Q: What does r²SCAN give for Pb2Sn2Se3Te (#38) (remark: doubtful: it includes the strain energy of another functional's geometry)?
A: The formation energy per atom is -0.5 eV/atom.

Q: What does MACE-MPA-0 (machine-learned potential) give for chalcopyrite ZnGeN2?
A: The formation energy per atom is -0.2 eV/atom.

Q: What does optB88-vdW give for ZnAl (#129) (remark: doubtful: it includes the strain energy of another functional's geometry)?
A: The formation energy per atom is 0.0 eV/atom.

Task: estimate the GGA-PBEsol result for CsRbRuCl4Br2 (I-4m2).
Answer: formation energy per atom -1.3 eV/atom

Task: estimate the LDA result for ordered Ta0.5Nb0.5 (#166).
Answer: formation energy per atom 0.2 eV/atom

Q: What does LDA give for Nb3GaC (#63) (remark: doubtful: it includes the strain energy of another functional's geometry)?
A: The formation energy per atom is -0.6 eV/atom.

Q: What does PET-MAD-S 1.6 (machine-learned potential) give for TiTa8 (#139)?
A: The formation energy per atom is 0.0 eV/atom.

Q: What does HSE give for Pt4Pd5Zn4 (#87) (remark: doubtful: it includes the strain energy of another functional's geometry)?
A: The formation energy per atom is -0.5 eV/atom.